- LaVSb3 [Pbcm]: r²SCAN+rVV10 heat of formation -0.74 eV/atom